1. Zr3AlCN in P-3m1, Sn substituting for Zr (next to 3 C), 1 in 18: hybrid DFT (HSE06) energy of substitution 3.7 eV
2. Ge₅Si₂ in Cm, As replacing Si (AsSi) (site 3 of 4), 1 in 12: DFT-PBEsol energy of substitution 0.5 eV
3. CdHg₄Te₅ in Cm, Ga replacing Hg (GaHg) (site 2 of 2), 1 in 12: GAM (remark: doubtful: it includes the strain energy of another functional's geometry) energy of substitution -0.3 eV
4. NiAs-type TiSe in P6₃/mmc, Bi replacing Ti (BiTi), 1 in 18: mBEEF (remark: doubtful: it includes the strain energy of another functional's geometry) energy of substitution 4.5 eV
5. K₂CuNbS₄ in Fddd, Zn replacing Cu (ZnCu), 1 in 4: DFT-PBEsol energy of substitution 1.0 eV
6. Y₂Cu₄GaAl₃ in P4̄m2, Ge replacing Ga (GeGa), 1 in 4: DFT-PBEsol energy of substitution -0.2 eV
7. zircon (ZrSiO₄), Na replacing Si (NaSi), 1 in 6: DFT-PBEsol energy of substitution 11.6 eV
8. In₅NAs₃Sb in R3m, Se replacing Sb (SeSb), 1 in 4: r2SCAN+SOC (remark: doubtful: it includes the strain energy of another functional's geometry) energy of substitution -1.1 eV
9. Ge3P4 in P-43m, B substituting for Ge, 1 in 24: BLYP+D3(BJ)-ATM energy of substitution 0.7 eV
10. Sb₄Te₃ in R3̄m, Ni replacing Sb (NiSb) (3-fold site), 1 in 16: DFT (r2SCAN) (remark: doubtful: it includes the strain energy of another functional's geometry) energy of substitution 1.4 eV
11. CoCuSn4 in P4/mmm, Ni substituting for Cu, 1 in 4: hybrid DFT (HSE06) energy of substitution -0.9 eV
12. anti-ThCr2Si2-type La₂BiO₂, Li replacing Bi (LiBi), 1 in 5: DFT-PBEsol energy of substitution 1.3 eV